Ag2HgSiTe4(100) surface in I-42m, 9.3 Å slab / DFT-LDA / surface energy per unit area: 0.5 J m-2
L12 AlFe3(111) surface, 10.4 Å slab / MEAM (force field) / surface energy per unit area: 1.9 J m-2
Si2CGe in R3m, (11-20) surface, 8.4 Å film / SevenNet-l3i5 (machine-learned potential) / surface energy per unit area: 0.7 J m-2
PtSeTe in P3m1, (11-20) surface, 3.9 Å film / DFT (PBE) / surface energy per unit area: 0.5 J m-2
rock-salt PbSe(001) surface in Fm-3m, 12.4 Å slab / SCAN (remark: doubtful: it includes the strain energy of another functional's geometry) / surface energy per unit area: 0.2 J m-2
cubic PbF2(111) surface, 3.5 Å slab / DFT-LDA (remark: doubtful: it includes the strain energy of another functional's geometry) / surface energy per unit area: 0.5 J m-2
AlN(10-10) surface, 8.1 Å slab / DFT-LDA (remark: doubtful: it includes the strain energy of another functional's geometry) / surface energy per unit area: 2.4 J m-2
body-centered cubic K(110) surface, 11.1 Å slab / DFT-LDA (remark: doubtful: it includes the strain energy of another functional's geometry) / surface energy per unit area: 0.1 J m-2; vs experiment: K (Im-3m): mean surface energy 0.12 J/m²
2H-Ag(0001) surface, 19.1 Å slab / DFT (PBEsol) (remark: doubtful: it includes the strain energy of another functional's geometry) / surface energy per unit area: 1.0 J m-2; vs experiment: Ag (Fm-3m): mean surface energy 1.14 J/m²
CoNiSi(001) surface in Pnma, 10.5 Å slab / DFT-LDA (remark: doubtful: it includes the strain energy of another functional's geometry) / surface energy per unit area: 2.7 J m-2
TiGeSi(100) surface in Fdd2, 3.7 Å slab / PET-OMat-S (machine-learned potential) / surface energy per unit area: 1.6 J m-2
NbC in F-43m, (110) surface, 10.2 Å film / DFT-LDA (remark: doubtful: it includes the strain energy of another functional's geometry) / surface energy per unit area: 2.3 J m-2; vs experiment: NbC (Fm-3m): mean surface energy 2.35 J/m²
VCoSi(010) surface in Pnma, 5.3 Å slab / r2SCAN meta-GGA (remark: doubtful: it includes the strain energy of another functional's geometry) / surface energy per unit area: 3.2 J m-2
β-Lu2Si2O7(110) surface, 16.0 Å slab / DFT (PBE) / surface energy per unit area: 0.9 J m-2
HfO2(100) surface in P42/nmc, 10.8 Å slab / DFT (PBE) / surface energy per unit area: 1.0 J m-2
Ti2ZrCN2(11-20) surface in P3m1, 9.3 Å slab / r2SCAN meta-GGA (remark: doubtful: it includes the strain energy of another functional's geometry) / surface energy per unit area: 3.0 J m-2
ZrTi2(11-20) surface in P-6m2, 9.4 Å slab / DFT (PBEsol) / surface energy per unit area: 2.0 J m-2
GaAl2P3(100) surface in I-4m2, 7.8 Å slab / PET-OMAD-S (machine-learned potential) / surface energy per unit area: 1.0 J m-2
PbSnSSe(11-20) surface in R3m, 12.8 Å slab / DFT (PBE) / surface energy per unit area: 0.2 J m-2
In(0001) surface in P63/mmc, 8.3 Å slab / DFT (PBEsol) (remark: doubtful: it includes the strain energy of another functional's geometry) / surface energy per unit area: 0.4 J m-2; vs experiment: In (I4/mmm): mean surface energy 0.63 J/m² (generally measured just below melting point)
B2 HfRu(110) surface, 13.6 Å slab / revPBE (remark: doubtful: it includes the strain energy of another functional's geometry) / surface energy per unit area: 2.1 J m-2
Fe2CoO3 in I4/mmm, (001) surface, 6.3 Å film / DFT (PBE) (remark: doubtful: it includes the strain energy of another functional's geometry) / surface energy per unit area: 0.7 J m-2
MoNiSi(110) surface in F-43m, 5.9 Å slab / SevenNet-l3i5 (machine-learned potential) / surface energy per unit area: 1.9 J m-2
Fe2Ni(0001) surface in P-3m1, 12.3 Å slab / DFT (PBE) / surface energy per unit area: 2.2 J m-2
Al2NP(11-20) surface in R3m, 6.9 Å slab / PET-OMat-S (machine-learned potential) / surface energy per unit area: 0.5 J m-2
Sn2CGe in P3m1, (11-20) surface, 7.9 Å film / SevenNet-l3i5 (machine-learned potential) / surface energy per unit area: 0.4 J m-2
hcp Cu(0001) surface in P63/mmc, 8.4 Å slab / PW91 (remark: doubtful: it includes the strain energy of another functional's geometry) / surface energy per unit area: 1.5 J m-2; vs experiment: Cu (Fm-3m): mean surface energy 1.67 J/m² (solid-vapour, used for boundary data at 1065 C)
rock-salt ZnO(001) surface, 8.5 Å slab / DFT (PBEsol) / surface energy per unit area: 0.8 J m-2
YFe2Si2(100) surface in I4/mmm, 3.9 Å slab / DFT (PBEsol) (remark: doubtful) / surface energy per unit area: 2.4 J m-2
alpha-SnS(010) surface in Pnma, 6.0 Å slab / revPBE (remark: doubtful: it includes the strain energy of another functional's geometry) / surface energy per unit area: 0.3 J m-2
Ta2AsP(010) surface in Imm2, 3.4 Å slab / DFT (PBE) / surface energy per unit area: 1.7 J m-2
CoNi2(0001) surface in P-3m1, 18.0 Å slab / PET-OMat-S (machine-learned potential) / surface energy per unit area: 1.9 J m-2